AuI (gold monoiodide) in P4<sub>2</sub>/ncm, n-type carriers | HSE06+SOC | Seebeck coefficient at 600 K (doping 1e+18 per cm³): -670 μV/K | Seebeck coefficient at 600 K (doping 1e+19 per cm³): -472 μV/K | Seebeck coefficient at 600 K (doping 1e+20 per cm³): -278 μV/K | Seebeck coefficient at 600 K (doping 1e+21 per cm³): -112 μV/K